First-principles data

crystal; case; functional; remark; result
clean C54-TiSi2(001); "surface Ti atom (bonded to 8 Si, and to O and C of the adsorbate; level with the adsorbate-free surface's top heavy atom) beside reacted W(CO)6 (split into C6O5W (on Si and Ti) and O (on Si and Ti)), surface coverage 0.64 nm⁻²"; r2SCAN ΔSCF on r2SCAN+rVV10 geometries; "its lab check passed, but had no case like this; the thin slab distorts; the surface is metastable, as it has a lower form; other products may be lower"; "core-level Ti 2p3/2 binding-energy shift (relative to the substrate's own line) 0.68 eV; initial-state part of the Ti 2p3/2 shift (relative to the substrate's own line) 1.08 eV; final-state (screening) part of the Ti 2p3/2 shift (relative to the substrate's own line) -0.40 eV"
bare TiO2 anatase (101) surface; "surface Ti atom (bonded to 5 O, and to N of the adsorbate; 0.8 Å below the adsorbate-free surface's top heavy atom) beside intact adsorbed N2O, surface coverage 0.86 nm⁻²"; PBEsol ΔSCF on r2SCAN+rVV10 geometries; less sure for a transition metal in a compound; core-level Ti 2p3/2 binding-energy shift (relative to the substrate's own line) -0.01 eV
bare Rh(111); Ti atom (bonded to 4 I, and to 4 Rh of the surface) of intact adsorbed TiI4, coverage 1.01 per nm²; r2SCAN ΔSCF on r2SCAN+rVV10 geometries; "not checked against measurements; partly dissociated, with a bond stretched by over 18%; at best metastable, as a reacted form is lower; less sure for a transition metal in a compound"; "core-level Ti 2p3/2 binding-energy shift (relative to Ti bonded to 4 I in gaseous titanium tetraiodide, after adding the adsorbate-free surface's work function) -3.53 eV; initial-state part of the Ti 2p3/2 shift (relative to Ti bonded to 4 I in gaseous titanium tetraiodide, after adding the adsorbate-free surface's work function) -0.93 eV; final-state (screening) part of the Ti 2p3/2 shift (relative to Ti bonded to 4 I in gaseous titanium tetraiodide, after adding the adsorbate-free surface's work function) -2.60 eV"
clean (100) surface of TiN; "surface Ti atom (bonded to 5 N, and to F and W of the adsorbate; 0.1 Å above the adsorbate-free surface's top heavy atom; one of 2 alike) beside the adsorbed product of the step WF5* → WF4* + F* (earlier: WF6 dissociates at its bond to F), surface coverage 0.86 nm⁻²"; r2SCAN ΔSCF on r2SCAN+rVV10 geometries; "its lab check passed, but had no case like this; the product may have lower forms"; "core-level Ti 2p3/2 binding-energy shift (relative to the substrate's own line) 0.04 eV; initial-state part of the Ti 2p3/2 shift (relative to the substrate's own line) -0.08 eV; final-state (screening) part of the Ti 2p3/2 shift (relative to the substrate's own line) 0.12 eV"
ZrO2(-111) (monoclinic, hydroxylated, bridging OH at 4.5 nm⁻²); Ti atom (bonded to 4 N, and to O of the surface) of intact adsorbed Ti(NMe2)4, surface coverage 0.75 nm⁻²; PBEsol ΔSCF on r2SCAN+rVV10 geometries; "not checked against measurements; a bond of the surface opens; less sure for a transition metal in a compound"; core-level Ti 2p3/2 binding-energy shift (relative to Ti bonded to 4 N in gaseous Ti(NMe2)4) 0.30 eV
AlN(10-10) fully covered with Al-NH2 and N-H groups (one NH2 per top Al, one H per top N); Ti atom (bonded to 4 Cl, and to 2 N of the surface) of intact adsorbed TiCl4, surface coverage 1.08 nm⁻²; HSE06 ΔSCF on r2SCAN+rVV10 geometries; "not checked against measurements; less sure, as electrons probably drifted into a level that the hole pulls down; less sure for a transition metal in a compound"; core-level Ti 2p3/2 binding-energy shift (relative to Ti bonded to 4 Cl in gaseous TiCl4) -3.31 eV
ZnO(10-10) (wurtzite), hydroxylated, with 3.0 terminal OH/nm², 3.0 bridging OH/nm² and 3.0 H2O/nm²; "Ti atom (in C9H21O3Ti; bonded to 3 O, and to O of the surface) of the adsorbed product of the step O-H* + Ti(OiPr)4 → O-Ti(OiPr)3* + iPrOH, surface coverage 0.75 nm⁻²"; HSE06 ΔSCF on r2SCAN+rVV10 geometries; "not checked against measurements; the product may have lower forms; less sure, as electrons probably drifted into a level that the hole pulls down; less sure for a transition metal in a compound"; core-level Ti 2p3/2 binding-energy shift (relative to Ti bonded to 4 O in gaseous Ti(OiPr)4) -0.92 eV
Al(111) (clean surface); "Ti atom (in Cl3Ti; bonded to 3 Cl, and to 4 Al of the surface) of the adsorbed product of the step TiCl4 → TiCl3* + Cl*, surface coverage 0.91 nm⁻²"; RPBE ΔSCF on r2SCAN+rVV10 geometries; "not checked against measurements; the product may have lower forms; less sure for a transition metal in a compound"; core-level Ti 2p3/2 binding-energy shift (relative to Ti bonded to 4 Cl in gaseous TiCl4, after adding the adsorbate-free surface's work function) -6.41 eV